At the r²SCAN+rVV10 level, one H2 molecule on free-standing graphene with a divacancy whose 4 rim atoms are replaced by N (dissociated and chemisorbed) (remark: one such state, which may not be the lowest) shows a distance of its centre of mass from the sheet's mid-plane of 0.00 Å, a lateral distance of its centre of mass from the defect's centre of 0.00 Å, a Bader charge of the molecule's atoms together of 1.13 e, a shortest distance from the molecule's H to the sheet's N of 1.04 Å, a H-H distance between the molecule's formerly bonded atoms of 2.116 Å and a largest displacement of an atom of the sheet of 0.16 Å.

According to rev-vdW-DF2, the reaction Mo((CH3)3CN)2Cl2* → Mo(CH3C(CH2)(CH3)N)((CH3)3CN)Cl2* + H* on Mo(110) precovered with 6.8 N per nm² (lateral cell area: 1.75 nm²) (remark: the surface itself rearranges; the layer rearranges into a higher form than its reference, and a lower one may exist) has a C-H distance in the transition state (breaking bond) of 1.68 Å, a magnitude of the transition state's imaginary frequency (rigid slab) of 821 cm-1, a net Bader charge on the adsorbate in the transition state of -1.58 e and a zero-point correction to the forward barrier of -0.17 eV.

At the rev-vdW-DF2 level, the (101) surface of Al3Ta (space group I4/mmm) (outer planes as cut: Ta/Al/Al/Al at depths of 0.0/0.9/1.8/2.6 Å, axes: 3.8 × 3.8 × 8.6 Å) (remark: not checked against measurements) shows a surface energy (at mid-range chemical potentials) of 3.59 J/m², a surface energy (Al-poor limit) of 3.35 J/m² and a surface energy (Al-rich limit) of 3.83 J/m².

At the HSE06 level, interstitial H in hexagonal La2O3 (space group P-3m1) (in the lowest form on its migration path) (remark: a rival form or path lies close; not checked against measurements) shows a lowest principal value of the elastic dipole (positive if it expands the crystal) (charge +1, Fermi level at the valence band top) of 1.7 eV, a middle principal value of the elastic dipole (positive if it expands the crystal) (charge +1, Fermi level at the valence band top) of 4.7 eV and a highest principal value of the elastic dipole (positive if it expands the crystal) (charge +1, Fermi level at the valence band top) of 8.5 eV.

According to r2SCAN, the antipolar Pbca phase of HfO2 with Al substituted on 18.8% of the cation sites and 4.69% of the O sites vacant for charge compensation (fully relaxed, single Hf26Al6O61 SQS) (remark: not checked against measurements) has a shortest edge of the pseudocubic cell of 5.018 Å, a middle edge of the pseudocubic cell of 5.018 Å and a longest edge of the pseudocubic cell of 5.157 Å.

According to ωB97X-D3(BJ), gaseous AlH(OMe)2 (name: hydridodimethoxoaluminium) has a Al-H distance (center to ligand) of 1.569 Å, a Al-O distance (center to ligand) of 1.689 Å, a smallest H-Al-O angle of 120 degrees, a largest H-Al-O angle of 122 degrees and a O-Al-O angle of 118 degrees.

At the ωB97M-V//r²SCAN+rVV10 level, the reaction Sn* + NbF5(g) → [1 Nb in Sn's place, with 1 F adsorbed]* + SnF4(g) at a top Sn atom (originally bonded to 5 O) on bare r-SnO2(110) (r = rutile) (A = 1.29 nm² per surface cell) (remark: not checked against measurements; sensitive to the slab's thickness) shows a reaction energy of the conversion of 0.55 eV.

According to PBEsol, the band of the twist of CH2 bonded to C and N (mixed with the wag of CH2 bonded to C and N; 4 modes per cell) at the reacting site after the step Hf(NEtMe)4 → Hf(NEtMe)3* + NEtMe* on p(2×2) asymmetric-dimer phase of bare Si(100) (A_cell = 1.2 nm²) (remark: not checked against measurements; the product may have lower forms) has an infrared intensity (per cell, field normal to the surface) of 1.1 km/mol.

At the RPBE//r²SCAN+rVV10 level, the reaction C2H4(g) → C2H4* (addition to dangling bonds; one C atom bonds to each site) at the two atoms of one dimer (bare Ge and bare Ge) on otherwise hydrogen-terminated Ge(001) 2x1 surface (lateral cell area of 2.56 nm²) (remark: r2SCAN+rVV10 missed its lab check on barriers) shows an activation barrier (from the adsorbed state) of 0.24 eV, a transition-state energy (relative to the separated reactants) of 0.17 eV and a reverse barrier of 0.88 eV.

At the scalar-relativistic ωB97M-V level, a two-atom system of uncharged K and Lu in free space (lowest unrestricted SCF solution located) (remark: unlike r2SCAN's) shows a net number of unpaired spins (0.4 Å apart) of 0.00, a net number of unpaired spins (1.1 Å apart) of 2, a net number of unpaired spins (1.2 Å apart) of 2, a net number of unpaired spins (1.3 Å apart) of 2 and a net number of unpaired spins (1.4 Å apart) of 2.

According to r²SCAN-D4//ωB97X-D3(BJ), the gas-phase dissociative ionization e⁻ + OsH → Os⁺ + H + 2 e⁻ (remark: not checked against measurements) has a thermochemical threshold energy at 0 K of 11.00 eV.

At the r²SCAN+rVV10 with PBEsol's Born charges and ε∞ level, RP-structured Sr4Ti3O10 ((001) film clamped to the lattice of SrVO3, space group Cmce, the ideal Ruddlesden-Popper cell's axes a ≤ b, single domain at 0 K and fixed strain) (remark: this method missed its lab check) shows a mean static permittivity of 71.1, a static permittivity normal to the film of 50.3, a static permittivity along a of 81.4, a static permittivity along b of 81.4 and a static permittivity along c of 50.3.